DFT results

Ba2Au5Ag5 (Pmmm) by LDA → N(E) within ~0.4 eV of E_F 0.387 states/eV per atom
MoTa₄SSe₉ (R3m), neutral antisite sulfur on the selenium sublattice (site 2 of 9), supercell size: 45 atoms by LDA → N(E) within ~0.4 eV of E_F 0.557 states/eV per atom
ordered AuIn₀.₅Al₁.₅ (P-4m2), germanium at the indium position, 1 in every 4 substituted by PBEsol → N(E) within ~0.4 eV of E_F 0.287 states/eV per atom
ZnNi₂Co (I4/mmm), iridium at the cobalt position, 1 in every 8 substituted by r²SCAN+rVV10 → N(E) within ~0.4 eV of E_F 0.770 states/eV per atom, degree of spin polarisation around E_F -57.81 %, total magnetic moment per cell 21.43 μ_B, largest local magnetic moment (spin contribution) 2.007 μ_B
CrTiMn₂Te₆ (R3), iron at the manganese position (next to 6 Te and 1 Ti), 1 in every 8 substituted by PBEsol → N(E) within ~0.4 eV of E_F 0.698 states/eV per atom, degree of spin polarisation around E_F -0.59 %, total magnetic moment per cell 9.178 μ_B, largest local magnetic moment (spin contribution) 3.348 μ_B
Co₄RhTa (F-43m), copper at the cobalt position, 1 in every 16 substituted by PBEsol → N(E) within ~0.4 eV of E_F 1.322 states/eV per atom, degree of spin polarisation around E_F -49.26 %, total magnetic moment per cell 19.57 μ_B, largest local magnetic moment (spin contribution) 1.286 μ_B
SrZn2 (P63/mmc) by SOGGA → N(E) within ~0.4 eV of E_F 0.520 states/eV per atom
Al₅AgTi₂ (P4/mmm), mercury at the aluminum position (next to 8 Al and 4 Ti), 1 in every 20 substituted by BEEF-vdW → N(E) within ~0.4 eV of E_F 0.426 states/eV per atom